Calculated properties

Mg31SiTe24S8 [Cmm2] by HSEsol => net magnetic moment μ 0.0 Bohr magnetons per atom
Na2CuSbS4 [I-42m, #121] by r²SCAN+rVV10 => net magnetic moment μ 0.0 Bohr magnetons per atom
ReOsB3 [Pnnm] by DFT (r2SCAN) => net magnetic moment μ 0.0 Bohr magnetons per atom
BiAs [R-3c] by r²SCAN+rVV10 => net magnetic moment μ 0.0 Bohr magnetons per atom
Ba5BeTa24O66 [P1, #1] by DFT (r2SCAN) => net magnetic moment μ 0.0 Bohr magnetons per atom
Y2PtGeH [Amm2, #38] by DFT (r2SCAN) => net magnetic moment μ 0.0 Bohr magnetons per atom
Li2TaO3 [Immm, #71] by DFT (r2SCAN) => net magnetic moment μ 0.0 Bohr magnetons per atom
AgIn2O4 [Fd-3m, #227] by DFT (r2SCAN) => net magnetic moment μ 0.1 Bohr magnetons per atom